Computed values

- Mo₂W (space group Cmme), keeping the NbMo₂ lattice: DFT-r2SCAN mean nearest-neighbour distance 2.764 Å, average distance from the W site to its 14 nearest neighbors 2.955 Å